First-principles data

Task: estimate the RPBE//rev-vdW-DF2 result for H2* on Al/Cu-terminated θ-CuAl2(101) (remark: the same calculation in rev-vdW-DF2 missed its lab check).
Answer: adsorption energy (negative if bound) 0.01 eV

Task: estimate the rev-vdW-DF2 result for CH3* on F-precovered Mo(321), 10.8 F nm⁻² (supercell area of 1.11 nm²) (remark: this method missed its lab check on clean surfaces).
Answer: adsorption energy (negative if bound) -1.86 eV and change in adsorption energy from the clean surface (positive if weaker) 0.96 eV

Q: What does r²SCAN+rVV10 give for pyridine adsorbed on amorphous Si3N4 with 4.3 F and 4.3 NH per nm² (adsorbed as the whole molecule, 0.86 per square nanometre) (remark: not checked against measurements; one small patch, and a learned potential made the glass; the surface is metastable, as it has a lower form)?
A: The adsorption energy (negative if bound) is -0.97 eV.

Q: What does r²SCAN+rVV10 give for InMe3 adsorbed on fluorinated anatase TiO2(001), with 4.7 terminal F per nm² (adsorbed as the whole molecule, 0.78 per square nanometre) (remark: not checked against measurements; the real surface's reconstruction is left out; a bond of the surface opens)?
A: The adsorption energy (negative if bound) is -1.19 eV.

Q: What does rev-vdW-DF2 give for CH3 adsorbed at 4.0 N(CH3)2 nm⁻² precoverage on the Si-terminated tetragonal MoSi2(112) surface (supercell area of 1.24 nm²) (remark: this method missed its lab check on clean surfaces)?
A: The adsorption energy (negative if bound) is -2.40 eV and the change in adsorption energy from the clean surface (positive if weaker) is 0.44 eV.

Q: What does RPBE//rev-vdW-DF2 give for CH3CH2NCH2 adsorbed on the Al-terminated Ni2Al3(10-11) surface (remark: the same calculation in rev-vdW-DF2 missed its lab check)?
A: The adsorption energy (negative if bound) is -1.70 eV and the formation energy (against CH4(g), NH3(g) and H2(g)) is 2.33 eV.

Task: estimate the optB88-vdW//rev-vdW-DF2 result for AlCl3 adsorbed on the mixed aluminum/rhodium-terminated (110) face of RhAl already covered with 11.9 fluorine atoms per square nanometer (supercell area of 1.01 nm²) (remark: the same calculation in rev-vdW-DF2 missed its lab check on clean surfaces; the surface itself rearranges; the layer rearranges into a lower form than its reference; an adsorbed state may be short-lived; it may split as it lands; may include a further rebuilding of the surface).
Answer: adsorption energy (negative if bound) -1.76 eV

Task: estimate the optB88-vdW//rev-vdW-DF2 result for SiHCl3 adsorbed on the Cp-precovered, Co/Si-terminated CoSi(100) surface (1.9 Cp/nm²) (supercell area of 1.56 nm²) (remark: the same calculation in rev-vdW-DF2 missed its lab check on clean surfaces).
Answer: adsorption energy (negative if bound) -0.80 eV